We ran r2SCAN on rhombohedral AgSiP [R3m] and found that its mean force-constant self-term for Ag is 67 N/m, its mean force-constant self-term for Si is 223 N/m and its mean force-constant self-term for P is 233 N/m.

When orthorhombic La₂CuTiS₅ [Cmc2₁] is calculated with r2SCAN, the mean force-constant self-term for La is 117 N/m, the mean force-constant self-term for Cu is 83 N/m, the mean force-constant self-term for Ti is 122 N/m and the mean force-constant self-term for S is 116 N/m.

When orthorhombic Ho(SeO₃)Cl [Pnma] is calculated with r2SCAN, the mean force-constant self-term for Ho is 222 N/m, the mean force-constant self-term for Se is 548 N/m, the mean force-constant self-term for Cl is 56 N/m and the mean force-constant self-term for O is 242 N/m.

When monoclinic CsKSiSeS₂ [C2/m] is calculated with r²SCAN+rVV10, the mean force-constant self-term for Cs is 32 N/m, the mean force-constant self-term for K is 26 N/m, the mean force-constant self-term for Si is 286 N/m, the mean force-constant self-term for Se is 111 N/m and the mean force-constant self-term for S is 134 N/m.

When orthorhombic SrAgScSe₂S [Cmcm] is calculated with r2SCAN, the mean force-constant self-term for Ag is 81 N/m, the mean force-constant self-term for Sr is 55 N/m, the mean force-constant self-term for Sc is 78 N/m, the mean force-constant self-term for Se is 90 N/m and the mean force-constant self-term for S is 107 N/m.

We ran r2SCAN on cubic ZnSc₂S₄ [Fd3̄m] and found that its mean force-constant self-term for Zn is 89 N/m, its mean force-constant self-term for Sc is 143 N/m and its mean force-constant self-term for S is 126 N/m.

When tetragonal Ca₂ZnBiN [P4/mmm] is calculated with r2SCAN, the mean force-constant self-term for Ca is 88 N/m, the mean force-constant self-term for Zn is 79 N/m, the mean force-constant self-term for Bi is 90 N/m and the mean force-constant self-term for N is 102 N/m.

When EuOs2P2 [I4/mmm] is calculated with r2SCAN, the mean force-constant self-term for Eu is 66 N/m, the mean force-constant self-term for Os is 291 N/m and the mean force-constant self-term for P is 221 N/m.

When monoclinic Mg₂Rh₃O₈ [C2/m] is calculated with r2SCAN, the mean force-constant self-term for Mg is 135 N/m, the mean force-constant self-term for Rh is 519 N/m and the mean force-constant self-term for O is 209 N/m.

When monoclinic LaSc₃(BO₃)₄ [C2/c] is calculated with r2SCAN, the mean force-constant self-term for La is 171 N/m, the mean force-constant self-term for Sc is 261 N/m, the mean force-constant self-term for B is 611 N/m and the mean force-constant self-term for O is 322 N/m.

We ran r2SCAN on rhombohedral Na₅Sn₂ [R3̄m] and found that its mean force-constant self-term for Na is 25 N/m and its mean force-constant self-term for Sn is 48 N/m.

When cubic Ba₂FeTaO₆ [Fm3̄m] is calculated with r²SCAN+U, the mean force-constant self-term for Ba is 125 N/m, the mean force-constant self-term for Fe is 191 N/m, the mean force-constant self-term for Ta is 455 N/m and the mean force-constant self-term for O is 170 N/m.

We ran r²SCAN+rVV10 on monoclinic KEu₂I₅ [P2₁/c] and found that its mean force-constant self-term for K is 18 N/m, its mean force-constant self-term for Eu is 55 N/m and its mean force-constant self-term for I is 44 N/m.

We ran r2SCAN on monoclinic Ag₂CuF₆ [P2₁/c] and found that its mean force-constant self-term for Ag is 183 N/m, its mean force-constant self-term for Cu is 260 N/m and its mean force-constant self-term for F is 92 N/m.

When α-Tb₂S₃ is calculated with r2SCAN, the mean force-constant self-term for Tb is 129 N/m and the mean force-constant self-term for S is 113 N/m.

When monoclinic CdZnTeSe [Cc] is calculated with r²SCAN+rVV10, the mean force-constant self-term for Cd is 84 N/m, the mean force-constant self-term for Zn is 90 N/m, the mean force-constant self-term for Te is 120 N/m and the mean force-constant self-term for Se is 124 N/m.

We ran r2SCAN on hexagonal Sc₅Sb₃S [P6₃/mcm] and found that its mean force-constant self-term for Sc is 99 N/m, its mean force-constant self-term for Sb is 118 N/m and its mean force-constant self-term for S is 139 N/m.

When MgPt(BO3)2 [R-3] is calculated with r2SCAN, the mean force-constant self-term for Mg is 149 N/m, the mean force-constant self-term for Pt is 725 N/m, the mean force-constant self-term for B is 620 N/m and the mean force-constant self-term for O is 376 N/m.

When alpha-AgF₂ [Pbca] is calculated with r2SCAN, the mean force-constant self-term for Ag is 212 N/m and the mean force-constant self-term for F is 88 N/m.

We ran r2SCAN on orthorhombic MgZn₂S₃ [Imm2] and found that its mean force-constant self-term for Mg is 119 N/m, its mean force-constant self-term for Zn is 108 N/m and its mean force-constant self-term for S is 146 N/m.

We ran r²SCAN+rVV10 on HgBeTe2 [Pna21] and found that its mean force-constant self-term for Hg is 68 N/m, its mean force-constant self-term for Be is 96 N/m and its mean force-constant self-term for Te is 124 N/m.

When Nb₂InC MAX phase [P6₃/mmc] is calculated with r2SCAN, the mean force-constant self-term for Nb is 251 N/m, the mean force-constant self-term for In is 107 N/m and the mean force-constant self-term for C is 239 N/m.

We ran r²SCAN+U+rVV10 on β-TiBr₃ and found that its mean force-constant self-term for Ti is 140 N/m and its mean force-constant self-term for Br is 78 N/m.

When orthorhombic Y₃VO₆ [Cmc2₁] is calculated with r²SCAN+U, the mean force-constant self-term for Y is 237 N/m, the mean force-constant self-term for V is 284 N/m and the mean force-constant self-term for O is 172 N/m.

We ran r2SCAN on hexagonal Ti₅Ge₃ [P6₃/mcm] and found that its mean force-constant self-term for Ti is 165 N/m and its mean force-constant self-term for Ge is 178 N/m.

When tetragonal SrTe₃O₈ [P4₂/m] is calculated with r2SCAN, the mean force-constant self-term for Sr is 104 N/m, the mean force-constant self-term for Te is 462 N/m and the mean force-constant self-term for O is 206 N/m.

We ran r2SCAN on monoclinic NiHf₂S₄ [Cm] and found that its mean force-constant self-term for Ni is 113 N/m, its mean force-constant self-term for Hf is 177 N/m and its mean force-constant self-term for S is 161 N/m.

When cubic MnCoIrSi [F4̄3m] is calculated with r2SCAN, the mean force-constant self-term for Mn is 231 N/m, the mean force-constant self-term for Co is 149 N/m, the mean force-constant self-term for Ir is 234 N/m and the mean force-constant self-term for Si is 143 N/m.

We ran r²SCAN+rVV10 on tetragonal BaInAlTe₄ [P4/nbm] and found that its mean force-constant self-term for Ba is 53 N/m, its mean force-constant self-term for In is 119 N/m, its mean force-constant self-term for Al is 127 N/m and its mean force-constant self-term for Te is 90 N/m.

When tetragonal ordered Sr₀.₅Ca₀.₅Te₂ [P4/nbm] is calculated with r²SCAN+rVV10, the mean force-constant self-term for Sr is 62 N/m, the mean force-constant self-term for Ca is 54 N/m and the mean force-constant self-term for Te is 80 N/m.

We ran r2SCAN on triclinic Sr₄PdTi₃O₁₂ [P1̄] and found that its mean force-constant self-term for Sr is 103 N/m, its mean force-constant self-term for Pd is 583 N/m, its mean force-constant self-term for Ti is 306 N/m and its mean force-constant self-term for O is 182 N/m.

We ran r2SCAN on orthorhombic CrBON [Pmc2₁] and found that its mean force-constant self-term for Cr is 262 N/m, its mean force-constant self-term for B is 366 N/m, its mean force-constant self-term for O is 257 N/m and its mean force-constant self-term for N is 446 N/m.